First-principles data

| compound | functional | remark | result |
|---|---|---|---|
| CCHC(ads) → CCC(ads) + H(ads) on Al-terminated Al₃Ta(110) | harmonic transition-state theory on rev-vdW-DF2 | this method missed its lab check on barriers | 200 °C forward rate constant, log10(k/s⁻¹) 0.2; 300 °C forward rate constant, log10(k/s⁻¹) 2.5; 400 °C forward rate constant, log10(k/s⁻¹) 4.1; log10(k_rev/s⁻¹) at 300 °C, per site at unit coverages 2.2 |
| CO₂ adsorbed on the Al-terminated θ-CuAl₂(001) surface | RPBE//rev-vdW-DF2 | the same calculation in rev-vdW-DF2 missed its lab check on binding energies | harmonic Gibbs free energy of adsorption at 10 Pa and 200 °C 0.51 eV; harmonic Gibbs free energy of adsorption at 10 Pa and 300 °C 0.76 eV; harmonic Gibbs free energy of adsorption at 10 Pa and 400 °C 1.00 eV |